Simulation summary

formula, system, method, remark, result
P42/nmc-phase Hf0.5Zr0.5O2 whose cation sites are 6.25% Y and whose anion sites are 3.12% Cl, "zero external stress, random alloy modelled by one Hf15Zr15Y2O62Cl2 SQS", r2SCAN+rVV10, "the tetragonal cell is distorted, and is tetragonal only on average", "effective coordination number of O 3.2; d_mean(O), bond length 2.140 Å; effective coordination number of Cl 3.7; d_mean(Cl), bond length 2.616 Å"
"HfO2 in the antipolar Pbca structure, dual-substituted on the cation sublattice with 6.25% Si and 6.25% Ti", "zero external stress, random alloy modelled by one Hf28Si2Ti2O64 SQS", r2SCAN+rVV10, -, "effective coordination number of O 3.1; d_mean(O), bond length 2.075 Å"
"(Y, P) co-doped monoclinic HfO2 (P21/c) with 6.25% Y and 6.25% P on the cation sites", "zero external stress, random alloy modelled by one Hf28Y2P2O64 SQS", r2SCAN+rVV10, -, "effective coordination number of O 3.0; d_mean(O), bond length 2.049 Å"
halite-structured AlN with a cation-site Zn occupancy of 4.17% and an anion-site O occupancy of 4.17%, "zero external stress, random alloy modelled by one Al46Zn2N46O2 SQS", r2SCAN+rVV10, -, "effective coordination number of O 5.6; d_mean(O), bond length 2.063 Å"
"polar orthorhombic (Pca21) ZrO2 with La on 6.25% of the cation sites, Sc on 6.25% of the cation sites and compensating vacancies on 3.12% of the O sites", "stress-free, one quasi-random Zr28La2Sc2O62 cell", r2SCAN+rVV10, a more distorted form of the stress-free polar phase is lower, "effective coordination number of O 3.3; d_mean(O), bond length 2.146 Å"
tetragonal (P42/nmc) HfO2 with Ba on 3.12% of the cation sites and W on 3.12% of the cation sites, "stress-free, one quasi-random Hf30BaWO64 cell", r2SCAN+rVV10, "the tetragonal cell is distorted, and is tetragonal only on average", "effective coordination number of O 3.2; d_mean(O), bond length 2.121 Å"
antipolar orthorhombic Pbca Hf0.5Zr0.5O2 with a lutetium cation fraction of 6.25% and a compensating oxygen-vacancy concentration of 1.56% of O sites, "+2% biaxial strain relative to the polar phase's (001) plane, lowest-energy orientation for this phase, one Hf15Zr15Lu2O63 SQS cell", r2SCAN+rVV10, -, "effective coordination number of O 3.4; d_mean(O), bond length 2.153 Å"
tetragonal (P42/nmc) HfO2 with Sc on 9.38% of the cation sites and V on 9.38% of the cation sites, "stress-free, one quasi-random Hf26Sc3V3O64 cell", r2SCAN+rVV10, "the tetragonal cell is distorted, and is tetragonal only on average", "effective coordination number of O 2.9; d_mean(O), bond length 2.054 Å"